{"compound": "(CH3)2NNH2 adsorbed on Mo(110) precovered with 4.5 N(CH3)2 per nm²", "system": "1.12 nm² cell", "method": "optB88-vdW//rev-vdW-DF2", "remark": "the same calculation in rev-vdW-DF2 missed its lab check on clean surfaces; the layer rearranges into a higher form than its reference, and a lower one may exist", "chemisorption or physisorption energy (negative if bound) [eV]": -0.61, "adsorption energy penalty vs. the clean surface (positive = weaker binding) [eV]": 1.19}
{"compound": "N2 adsorbed on Ru(0001) precovered with 2.9 CH2CHCH2 per nm²", "system": "1.02 nm² cell", "method": "optB88-vdW//rev-vdW-DF2", "remark": "the same calculation in rev-vdW-DF2 missed its lab check on clean surfaces", "chemisorption or physisorption energy (negative if bound) [eV]": -0.76, "adsorption energy penalty vs. the clean surface (positive = weaker binding) [eV]": -0.03}